Crystal; Symmetry; Case; Theory; Result
β-UCdO4; -; neutral O vacancy (VO) (3-fold site), 24-atom cell; PBEsol; M_tot per cell 2 μ_B
rhombohedral BaPdZnAl; R3m, rhombohedral; -; PBEsol; volume 24.0 Å^3/atom